DFT results

rhombohedral In3GaPSb3 (No. 160), neutral Sb monovacancy (next to 4 In), 32-atom simulation cell | DFT-HSE06 | density of states within about 0.4 eV of the Fermi energy: 0.118 states/eV per atom